Simulation summary

* hcp Cu [P63/mmc, No. 194], -1.2% biaxial strain in the (11-20) plane: PET-OMat-S (machine-learned potential) lowest optical phonon at the zone centre (negative if imaginary) 100.1 cm⁻¹
* ordered Sc0.5In0.5N [P4/mmm, No. 123], +0.5% uniaxial strain along [001]: PET-MAD-S 1.6 (machine-learned potential) lowest optical phonon at the zone centre (negative if imaginary) 169.2 cm⁻¹
* SbTe2, two-dimensional (2D) nanosheet: DFT (PBE) lowest optical phonon at the zone centre (negative if imaginary) 88.38 cm⁻¹
* TiMoN2 [P-6m2], at 4 GPa: DFT (PBEsol) lowest optical phonon at the zone centre (negative if imaginary) 188.4 cm⁻¹
* LiBiO3 [R-3]: DFT (PBEsol) lowest optical phonon at the zone centre (negative if imaginary) 87.80 cm⁻¹, mean electronic relative permittivity 5.014, long-wavelength refractive index (mean over directions) 2.239
* IrPtGeSi [Pm, No. 6]: PET-OMAD-S (machine-learned potential) lowest optical phonon at the zone centre (negative if imaginary) 61.96 cm⁻¹
* ordered Cd0.5Mg0.5Cl2 [C2/m, No. 12]: BLYP+D3 lowest optical phonon at the zone centre (negative if imaginary) 71.26 cm⁻¹
* ordered Ga0.8Al0.2P [Cm, No. 8]: GFN1-xTB (tight binding) lowest optical phonon at the zone centre (negative if imaginary) 82.30 cm⁻¹